1. Ir4ZnAl3 (R-3m): r2SCAN meta-GGA absorption of a small sphere in water (400 to 700 nm) 17 μm²/μm³, absorption of a small sphere in water (700 to 1350 nm) 8.2 μm²/μm³